DFT results

Crystal & Space group & Functional & Result \\
\hline
PtNi$_{2}$Li$_{2}$O$_{6}$ & C2/m & r²SCAN+U & mean Bader charge (Li) 0.91 e; mean Bader charge (Ni) 1.43 e; mean Bader charge (Pt) 1.60 e; mean Bader charge (O) -1.05 e \\
Ca3Ga2Cl8 & C2/m & r²SCAN+rVV10 & mean Bader charge (Ca) 1.59 e; mean Bader charge (Ga) 0.78 e; mean Bader charge (Cl) -0.79 e \\
YPdZn2 & Cmcm & DFT-r2SCAN & mean Bader charge (Y) 1.68 e; mean Bader charge (Pd) -1.19 e; mean Bader charge (Zn) -0.24 e \\
MnF$_{3}$ (manganic fluoride) & P$\bar{1}$ & r²SCAN+U & mean Bader charge (Mn) 2.09 e; mean Bader charge (F) -0.70 e \\
SnGe$_{2}$Se$_{3}$ & P2$_{1}$/m & r²SCAN+rVV10 & mean Bader charge (Sn) 0.87 e; mean Bader charge (Ge) 0.61 e; mean Bader charge (Se) -0.69 e \\
Sn$_{3}$AlAu$_{4}$Sr$_{2}$ & P$\bar{4}$m2 & DFT-r2SCAN & mean Bader charge (Sr) 1.43 e; mean Bader charge (Au) -1.28 e; mean Bader charge (Al) 1.37 e; mean Bader charge (Sn) 0.30 e \\
Zn$_{13}$V & C2/m & DFT-r2SCAN & mean Bader charge (V) 0.75 e; mean Bader charge (Zn) -0.06 e \\
Zn$_{5}$Ag$_{3}$ & Cmmm & DFT-r2SCAN & mean Bader charge (Ag) -0.31 e; mean Bader charge (Zn) 0.18 e \\
Sn$_{4}$Ca$_{3}$ & Immm & DFT-r2SCAN & mean Bader charge (Ca) 1.38 e; mean Bader charge (Sn) -1.03 e \\
GaY$_{6}$Te$_{5}$ & C2/m & r²SCAN+rVV10 & mean Bader charge (Y) 1.65 e; mean Bader charge (Ga) -2.35 e; mean Bader charge (Te) -1.51 e \\
Sr$_{5}$As$_{3}$O$_{12}$Cl & P6$_{3}$/m & DFT-r2SCAN & mean Bader charge (Sr) 1.67 e; mean Bader charge (As) 2.79 e; mean Bader charge (O) -1.32 e; mean Bader charge (Cl) -0.84 e \\
AcCs$_{5}$O$_{4}$ & C2/m & r²SCAN+rVV10 & mean Bader charge (Cs) 0.72 e; mean Bader charge (Ac) 2.17 e; mean Bader charge (O) -1.45 e \\
In$_{3}$AgY$_{6}$ & P2$_{1}$/m & DFT-r2SCAN & mean Bader charge (Y) 1.28 e; mean Bader charge (Ag) -2.20 e; mean Bader charge (In) -1.82 e \\
GeSeS & P2$_{1}$/c & r²SCAN+rVV10 & mean Bader charge (Ge) 1.22 e; mean Bader charge (Se) -0.50 e; mean Bader charge (S) -0.72 e \\
AgYSrS$_{3}$ & Cmcm & DFT-r2SCAN & mean Bader charge (Ag) 0.20 e; mean Bader charge (Sr) 1.57 e; mean Bader charge (Y) 2.02 e; mean Bader charge (S) -1.26 e \\
La4As2O3S6 & Iba2 & DFT-r2SCAN & mean Bader charge (La) 2.05 e; mean Bader charge (As) 0.91 e; mean Bader charge (O) -1.34 e; mean Bader charge (S) -1.00 e \\
NaCl-type thulium monobismuthide & - & r²SCAN+rVV10 & mean Bader charge (Tm) 1.64 e; mean Bader charge (Bi) -1.64 e \\
Co$_{2}$MgSi & P4/mmm & DFT-r2SCAN & mean Bader charge (Mg) 1.56 e; mean Bader charge (Co) -1.01 e; mean Bader charge (Si) 0.47 e \\
Sr2Mo3As3 & P-6m2 & DFT-r2SCAN & mean Bader charge (Sr) 1.39 e; mean Bader charge (Mo) 0.48 e; mean Bader charge (As) -1.40 e \\
Tl4GaBr5 & I4/mmm & r²SCAN+rVV10 & mean Bader charge (Tl) 0.67 e; mean Bader charge (Ga) 0.67 e; mean Bader charge (Br) -0.67 e \\
Mg$_{5}$B$_{3}$O$_{9}$F & Pnma & DFT-r2SCAN & mean Bader charge (Mg) 1.77 e; mean Bader charge (B) 2.42 e; mean Bader charge (O) -1.69 e; mean Bader charge (F) -0.92 e \\
Ga$_{5}$Eu$_{3}$ & Cmcm & DFT-r2SCAN & mean Bader charge (Eu) 1.19 e; mean Bader charge (Ga) -0.71 e \\
Mg5P8 & C2/m & DFT-r2SCAN & mean Bader charge (Mg) 1.66 e; mean Bader charge (P) -1.04 e \\
Ga$_{2}$PtPdCa & I$\bar{4}$m2 & DFT-r2SCAN & mean Bader charge (Ca) 1.44 e; mean Bader charge (Pd) -0.59 e; mean Bader charge (Pt) -1.10 e; mean Bader charge (Ga) 0.12 e \\